Calculated properties

Q: What does PBE0-D3(BJ)//ωB97X-D3(BJ) give for the gas-phase dissociative electron attachment e⁻ + MoMeF4 → MoF4 + CH3⁻ (remark: not checked against measurements)?
A: The thermochemical threshold at 0 K is 1.89 eV.

Task: estimate the ωB97M-V//ωB97X-D3(BJ) result for the gas-phase dissociative electron attachment e⁻ + nPrSH → C2H5⁻ + CH2SH (parent molecule: 1-propanethiol) (remark: not checked against measurements).
Answer: thermochemical threshold at 0 K 3.73 eV